Q: What does RS-DDH+SOC give for PbSrBr4 (space group C2/m)?
A: The calculated VBM–CBM gap is 4.23 eV.

Task: estimate the PBEsol result for Co2Cd2Ge (space group P-3m1).
Answer: calculated VBM–CBM gap 0.00 eV

Q: What does HSE12 give for Zn2LaAs2 (space group P-3m1)?
A: The calculated VBM–CBM gap is 0.00 eV.

Task: estimate the LDA result for Ti3Se2S4 (space group C2/m) (at 2 GPa).
Answer: calculated VBM–CBM gap 0.00 eV

Task: estimate the HSE06 result for ordered Sc0.5In0.25Al0.25N (space group P4mm) (+0.75% biaxial strain parallel to (001)).
Answer: calculated VBM–CBM gap 1.34 eV

Task: estimate the SCAN result for HfBi2SrO6 (space group R3).
Answer: calculated VBM–CBM gap 3.36 eV

Q: What does HSE06 give for PtTa (space group Cmcm) (-3% biaxial strain parallel to (010))?
A: The calculated VBM–CBM gap is 0.00 eV.
Measurements on unstrained PtTa (phase not stated) find a band gap of 0 eV (a metal, no gap).

Q: What does HSE06 give for ordered Mg0.2Zn0.8S0.8Se0.2 (space group Imm2)?
A: The calculated VBM–CBM gap is 3.16 eV.